{"compound": "trigonal CsMnInCl6", "space_group": "P312", "method": "GGA-PBEsol", "bulk elastic modulus [GPa]": 17}
{"compound": "Mn3Al3SiGe2", "space_group": "Fmm2", "method": "r²SCAN", "bulk elastic modulus [GPa]": 175}
{"compound": "HfZrAg2", "space_group": "P4mm", "method": "HSE12", "bulk elastic modulus [GPa]": 117}
{"compound": "orthorhombic Y3MoC3", "space_group": "Cmcm", "method": "PET-MAD-S 1.6 (machine-learned potential)", "bulk elastic modulus [GPa]": 101}
{"compound": "BaMg5Ga2", "space_group": "Immm", "method": "GGA-PBEsol", "bulk elastic modulus [GPa]": 39}
{"compound": "monoclinic BaSrCuSi2O7", "space_group": "P2_1", "method": "GGA-PBEsol", "bulk elastic modulus [GPa]": 91}
{"compound": "Lu2SnCl2", "space_group": "P-3m1", "method": "optB88-vdW", "bulk elastic modulus [GPa]": 30}
{"compound": "Ti4IrRh", "space_group": "P4/mmm", "method": "GGA-PBEsol", "bulk elastic modulus [GPa]": 187}
{"compound": "Sc4Ru3Si", "space_group": "P4/mmm", "method": "SevenNet-l3i5 (machine-learned potential)", "bulk elastic modulus [GPa]": 130}
{"compound": "tetragonal PdNi4Cu4", "space_group": "I4/mmm", "method": "MACE-MPA-0 (machine-learned potential)", "bulk elastic modulus [GPa]": 159}
{"compound": "trigonal Mn2Rh3Sb", "space_group": "P-3m1", "method": "GGA-PBEsol", "bulk elastic modulus [GPa]": 196}
{"compound": "monoclinic SnTaO3", "space_group": "C2", "method": "GGA-PBEsol", "bulk elastic modulus [GPa]": 65}
{"compound": "orthorhombic Mg5Zn2O7", "space_group": "Immm", "method": "rigid-ion Morse (force field)", "bulk elastic modulus [GPa]": 174}
{"compound": "monoclinic BaSr2Mg3O6", "space_group": "C2", "method": "SevenNet-0 (machine-learned potential)", "bulk elastic modulus [GPa]": 79}
{"compound": "tetragonal BaCuAlSi2", "space_group": "I-4m2", "method": "PET-MAD-S 1.6 (machine-learned potential)", "bulk elastic modulus [GPa]": 71}
{"compound": "cubic TaRuFeAl", "space_group": "F-43m", "method": "PET-OMat-S+D3(BJ) (machine-learned potential)", "bulk elastic modulus [GPa]": 237}
{"compound": "monoclinic ordered AlAs0.6P0.2Sb0.2", "space_group": "Cm", "method": "MACE-MPA-0 (machine-learned potential)", "bulk elastic modulus [GPa]": 78}
{"compound": "orthorhombic ordered Hf0.5Zr0.25Ti0.25GeO4", "space_group": "Pmm2", "method": "SevenNet-0 (machine-learned potential)", "bulk elastic modulus [GPa]": 189}
{"compound": "Ta8Zn", "space_group": "I4/mmm", "method": "PET-OMat-S (machine-learned potential)", "bulk elastic modulus [GPa]": 175}
{"compound": "tetragonal Co3Al2Si", "space_group": "P4/mmm", "method": "MACE-MPA-0 (machine-learned potential)", "bulk elastic modulus [GPa]": 204}
{"compound": "orthorhombic CdHg2STe2", "space_group": "Imm2", "method": "Stillinger-Weber (force field)", "bulk elastic modulus [GPa]": 47}
{"compound": "orthorhombic Ca2MgS3", "space_group": "Immm", "method": "WC", "bulk elastic modulus [GPa]": 65}
{"compound": "monoclinic Ra2Bi3SbO12", "space_group": "C2", "method": "PET-MAD-S 1.6 (machine-learned potential)", "bulk elastic modulus [GPa]": 73}
{"compound": "rhombohedral ordered Hf0.75Ti0.25S2", "space_group": "R-3m", "method": "rVV10", "bulk elastic modulus [GPa]": 39}